First-principles data

We ran r²SCAN on face-centered cubic gold (+1.5% uniaxial strain along [111]) (remark: doubtful: the k-mesh, or the interpolation on it, may be too coarse) and found that its energy relative to the unstrained cell is -0.219 meV/atom and its uniaxial stress, positive in tension is 0.504 GPa.